| Compound | Symmetry | System | Method | Remark | Result |
|---|---|---|---|---|---|
| gaseous SnCp2 | - | name: bis(cyclopentadienyl)tin | G0W0@ωB97X-D3(BJ)//ωB97X-D3(BJ) | - | BE of occupied level 1 (levels counted from the highest, degeneracies grouped) 8.0 eV |
| cubic nickel monoaluminide | Pm3̄m, #221 | Cd diffusing by the vacancy mechanism, on Al's site, paired with a vacancy of Al | RPBE on r²SCAN geometries | the same calculation in r2SCAN missed its lab check; an upper bound | diffusion activation energy at constant vacancy concentration 1.61 eV |
| amorphous 3:2:1 indium-gallium-zinc oxide | - | Zn atom (bonded to 4 O at 1.93 to 2.11 Å), defect-free, quenched sample 3 | DFT (r2SCAN) | such values missed their lab check; a learned potential made the glass | ⁶⁷Zn quadrupolar coupling constant C_Q 20.8 MHz; EFG tensor asymmetry 0.38 |
| Si(111) terminated with 1 ML F (one per top Si atom) and carrying an extra 10.4 F/nm² | - | removal of one surface atom as SiF3(g), 1.15 nm² cell | HSE06//r²SCAN+rVV10 | not checked against measurements; a rebuilt layer, which a real surface needn't reach; an upper bound | E_removal (easiest site found, any ligands from the surface) 2.24 eV |
| cubic trimolybdenum silicide | Pm3̄n, #223 | Cr3Si-type structure, in tension along [100], other stresses relaxed | RPBE | - | true stress at 15% tensile strain 31.8 GPa; true stress at 17.5% tensile strain 33.3 GPa |
| amorphous Si₂N₂O with 1.7 × 10¹⁴ NH₂/cm², 3.4 × 10¹⁴ OH/cm² and 3.4 × 10¹⁴ NH/cm² | - | etch step (*N)(*O)2Si(NH2) + H2O(g) → (*O)2Si(NH2)(OH) + *NH (H2O breaking the Si-N back bond), at the Si that starts bonded to O at 1.63, O at 1.64, N at 1.71 and N at 1.72 Å, whose 1.72 Å bond breaks, 1.18 nm² cell | r²SCAN+rVV10 | one patch of a glass that a learned potential made; one site of one small amorphous model; the surface is metastable, as it has a lower form | slab HOMO energy vs. vacuum before the reaction step -5.58 eV; vacuum-referenced lowest unoccupied eigenvalue of the slab prior to the step -1.15 eV |
| aqueous Ta-O scission with OH⁻ as the etching species (TaO(OH)₂-OTaO(OH)₂ cluster for Ta₂O₅) | - | 4 further explicit waters, etchant at 1 mol/L, hydrolysis | PBE0-D3(BJ)/SMD//B3LYP-D4 | this method missed its lab check; includes the metal's uptake of water; the metal may hold too few waters; forms with a further bridge, which can be much lower, were left out | reactant-complex free energy at 25 °C, referenced to the free reactants -120.5 kJ mol⁻¹; ΔG‡ (Ta–O cleavage, 25 °C, vs. separated reactants) -67.8 kJ mol⁻¹; G(product complex) − G(separated reactants) at 25 °C -85.7 kJ mol⁻¹ |
| hexagonal La2O3 | P-3m1 | Al on La's site next to Y on La's site, charge 0, C1 but nearly Cs symmetry, local vibrational mode: the 2nd highest of 4, mostly of atoms other than the defect's Al | DFT (r2SCAN) | - | fractional contribution to the mode's kinetic energy from the larger contributor of 2 oxygen atoms 1.80 Å from the defect's aluminum 0.56; normalized kinetic energy distribution (KED) weight in the mode for a neighboring O atom 1.78 Å away from the defect's Al 0.16; proportion of the vibrational mode's kinetic energy localised on the aluminum of the defect 0.10; fraction of the mode's kinetic energy on an O atom 1.80 Å from the defect's Al (smaller fraction of 2 such atoms) 0.08; normalized kinetic energy distribution (KED) weight in the mode for a neighboring O atom 1.81 Å away from the defect's Al 0.07 |